First-principles data

Within r²SCAN, a Zn atom (with a share of the trapped electrons; neighbours O at 1.97, 1.98 and 2.10 Å; nearest metal Ga at 2.34 Å; 3.58 Å from the defect) at interstitial H (charge -1; as a hydroxyl; nearest metals In at 2.5 Å, Ga at 2.6 Å, In at 2.8 Å, In at 2.8 Å and Zn at 2.9 Å) in a-InGaZnO4 at a low density of 5.53 g/cm³ (remark: a learned potential made the glass; it may ionize in a larger cell; metals trap two of the electrons, and in HSE06 such forms are almost never as stable as charge +1) is found to have an increase in s-electron count within the atomic sphere relative to the same atom without the defect of 0.09.